Computed values

## Zr3CoCu2 [Cmmm]
r2SCAN meta-GGA results
imaginary part of the dielectric constant due to interband transitions at 0.5 eV: 50
imaginary part of the dielectric constant due to interband transitions at 0.75 eV: 44
imaginary part of the dielectric constant due to interband transitions at 1 eV: 34
imaginary part of the dielectric constant due to interband transitions at 1.25 eV: 23
imaginary part of the dielectric constant due to interband transitions at 1.5 eV: 19
imaginary part of the dielectric constant due to interband transitions at 2 eV: 14

## monoclinic NiMn5O12 [C2/m, monoclinic]
r2SCAN+U+rVV10 shifted to the HSE06 gap results
direct absorption onset at α = 1 μm⁻¹: 3.01 eV
theoretical absorption onset relative to the band gap: 0.16 eV
direct absorption onset at α = 10 μm⁻¹: 3.09 eV
direct optical absorption coefficient α at λ = 589 nm: 0.00 per μm
η_max of an ideal 0.5 μm thick solar cell (direct transitions only): 4.2 %

## rhombohedral EuHgBr2 [R-3m, rhombohedral]
r2SCAN+rVV10 results
ab-plane hole mass: 12 m_0

## Rb2TlNpO6 [I4/mmm]
r2SCAN shifted to the HSE06 gap + spin-orbit coupling results
refractive index n (λ → ∞): 2.06
high-frequency dielectric constant: 4.23
optical constant n at 589 nm: 2.14
Δn(λ → ∞): 0.059
optical anisotropy Δn (589 nm): 0.084
direct absorption onset at α = 1 μm⁻¹: 3.16 eV

## hexagonal Fr2ThF6 [P-62m, hexagonal]
r2SCAN meta-GGA results
cell volume per atom: 20.3 Å³/atom

## tetragonal Cs2CdF5 [P4/mmm, tetragonal]
r2SCAN meta-GGA results
main component Vzz of the EFG tensor at Cs: 8.00 ×10²¹ V/m²
(Vxx − Vyy)/Vzz at the Cs site: 0.17
Cs quadrupolar coupling magnitude: 0.663 MHz
position of the highest-frequency peak in the cesium NQR spectrum: 0.142 MHz
main component Vzz of the EFG tensor at Cd: -5.15 ×10²¹ V/m²
(Vxx − Vyy)/Vzz at the Cd site: 0.00

## suzukiite (BaVSi2O7)
r2SCAN+U results
CBM effective mass: 22.00 m_0

## trigonal MnFeSi [P3m1, trigonal]
r2SCAN meta-GGA results
elastic constant C11: 410 GPa
elastic constant C12: 108 GPa
elastic constant C13: 45.3 GPa
elastic constant C33: 391 GPa
elastic constant C44: 131 GPa
elastic constant C14: -24.6 GPa